Computed values

Compound  Space group  Case  Theory  Remark  Result
TiMn2Ga3  -  (100) film, about 8 Å thick ({110} on the underlying tetragonal axes)  r²SCAN  doubtful  work function φ 4.26 eV
tetragonal Rh₄InSn₆(100) surface  I4̄2m, tetragonal  thickness t = 10.3 Å  HISS  -  calculated band gap 0.00 eV
baddeleyite-type titanium dioxide  P2₁/c, monoclinic  Na substitutional on Ti, 1 of 8 replaced  DD-RSH-CAM  -  calculated gap between the highest occupied and lowest unoccupied levels 2.502 eV; M_tot per cell 3 μ_B; largest single-site spin moment (m_max) 0.801 μ_B
monoclinic AgGaP₂S₆  C2, monoclinic  sheet, 2L  r²SCAN+D3(BJ)  -  electron affinity χ 4.44 eV
cubic Nb₆RhAu  Pm3̄, cubic  Zr substitutional on Nb, 1 of 24 replaced  r²SCAN  -  substitution energy E_sub -0.22 eV
cubic MgLaCuZn  F4̄3m, cubic  -  r²SCAN  -  unit-cell parameter a 6.961 angstrom; mass density 5.752 g/cm³; mean nearest-neighbour (NN) spacing 3.014 angstrom; shortest interatomic contact 3.014 angstrom
orthorhombic AuCu₄MgZn₃  Fmm2, orthorhombic  -  PBEsol  -  calculated band gap 0.00 eV
orthorhombic TaPtTe₅  Cmcm, orthorhombic  sheet, 2L  LDA  -  work function φ 4.92 eV
tetragonal americium oxychloride  P4/nmm, tetragonal  -  HSE06  doubtful  calculated band gap 2.15 eV
La2CuSi  R3m  (11-20) surface, 8.4 Å film  PBEsol  -  work function φ 3.05 eV
monoclinic Zr₅Te₂S₂  C2/m, monoclinic  -  PET-OMat-S (machine-learned potential)  -  K0 69 GPa
orthorhombic AuTaS₃  Cmcm, orthorhombic  -  MACE-MPA-0 (machine-learned potential)  -  G_Hill 29.73 GPa; Young's modulus E in the Hill approximation 79.78 GPa; maximum zone-centre vibrational frequency of the computational cell 371.8 cm^-1; isotropic Poisson ratio (VRH) 0.342; longitudinal wave velocity of the polycrystalline aggregate 3.860 km s⁻¹; polycrystalline shear wave velocity 1.892 km s⁻¹
tetragonal Sc₄PtIn₃  P4/mmm, tetragonal  -  BEEF-vdW  doubtful: it includes the strain energy of another functional's geometry  enthalpy of formation -0.59 eV atom⁻¹
triclinic FeGe₃  P1̄, triclinic  neutral Ge monovacancy (site 3 of 3), 32-site supercell, μ_Fe at the Fe-rich limit  r²SCAN+rVV10  doubtful: it includes the strain energy of another functional's geometry  formation enthalpy 1.62 eV
orthorhombic LaCo₂AsN(100) surface  Cmcm, orthorhombic  thickness t = 3.7 Å  WC  -  magnetization M 0.29 μ_B/atom
monoclinic ScAu₈Ag₂  C2/m, monoclinic  -  r²SCAN+D3(BJ)  -  mean atomic volume 17.3 Å³/atom
L10 manganese aluminum  -  -  PBEsol+DMFT  -  largest long-lived d-shell local moment in the paramagnetic state 2.508 μ_B; largest instantaneous d-shell magnetic moment 2.928 μ_B
tetragonal CuAl₇  P4/mmm, tetragonal  neutral antisite Cu on the Al sublattice (site 3 of 4), supercell size: 32 atoms  LDA  -  mean density of states in a window of roughly ±0.4 eV centred on EF 0.367 states/eV per atom
A15 V3Sn  Pm-3n  As substituting for Sn, 1 in 8  HSE12s  -  mean density of states in a window of roughly ±0.4 eV centred on EF 0.776 states/eV per atom
W4Te3Se9  P1  -  r²SCAN  doubtful: it includes the strain energy of another functional's geometry  ΔE_mix vs. Cmcm WTe₃ and Cmcm WSe₃ 5.055 meV/atom
rhombohedral Sr₂PdAl  R3m, rhombohedral  neutral antisite Al on the Pd sublattice, 28-site supercell, all Δμ = 0 relative to the elemental phases  r²SCAN+rVV10  doubtful: it includes the strain energy of another functional's geometry  formation enthalpy 1.09 eV
monoclinic Sc₅S₂(001) surface  C2/c, monoclinic  thickness t = 15.5 Å  PBEsol  -  work function φ 3.36 eV
B20 PtAl  P213  Bi substituting for Pt, 1 in 16  HSE06  -  mean density of states in a window of roughly ±0.4 eV centred on EF 0.193 states/eV per atom
tetragonal CdHg₂ZnTe₄  P4̄2m, tetragonal  Mg substitutional on Zn, 1 of 4 replaced  LDA  doubtful: it includes the strain energy of another functional's geometry  substitution energy E_sub -1.13 eV